Computed values

Within r2SCAN meta-GGA, hexagonal lanthanum gallium telluride La10Ga3Te3 [P-62m, hexagonal] is found to have a magnetisation of 0.077 T and a spin polarisation at Fermi level of 10 %.
Within r2SCAN+rVV10, monoclinic thallium manganese plutonium selenide Tl3Mn2PuSe6 [C2/m, monoclinic] is found to have a magnetisation of 0.49 T and a spin polarisation at Fermi level of 95 %.
Within r2SCAN+rVV10, Rb2AgGdCl6 [Fm-3m] is found to have a magnetisation of 0.27 T.
tetragonal Nb2CoPt9 intermetallic [P4/mmm, tetragonal] was studied in r2SCAN meta-GGA, where its magnetisation equals 0.024 T and its spin polarisation at Fermi level equals 31 %.
triclinic EuCdP2O7 [P-1, triclinic] was studied in r2SCAN meta-GGA, where its magnetisation equals 0.57 T and its spin polarisation at Fermi level equals 87 %.
Within r2SCAN meta-GGA, cubic CaCr2Al20 intermetallic [Fd-3m, cubic] is found to have a magnetisation of 0.10 T and a spin polarisation at Fermi level of 10 %.
Fe3Ni12Ga [P4/mmm] was studied in r2SCAN meta-GGA, where its magnetisation equals 1.14 T and its spin polarisation at Fermi level equals -44 %.
Within r2SCAN meta-GGA, tetragonal CrFeCo14 intermetallic [P4/mmm, tetragonal] is found to have a magnetisation of 1.64 T and a spin polarisation at Fermi level of -68 %.
Within r2SCAN+U, orthorhombic potassium indium chromium fluoride KIn2CrF6 [Pnnm, orthorhombic] is found to have a magnetisation of 0.20 T.
Within r2SCAN meta-GGA, rhombohedral Sc2Mn2Fe15 intermetallic [R-3m, rhombohedral] is found to have a magnetisation of 2.02 T and a spin polarisation at Fermi level of -59 %.
orthorhombic Zr2Ni3Rh3 intermetallic [Pmmm, orthorhombic] was studied in r2SCAN meta-GGA, where its magnetisation equals 0.19 T and its spin polarisation at Fermi level equals -44 %.
Within r2SCAN meta-GGA, monoclinic sodium iron vanadium selenide NaFeVSe3 [P21/m, monoclinic] is found to have a magnetisation of 0.17 T and a spin polarisation at Fermi level of -45 %.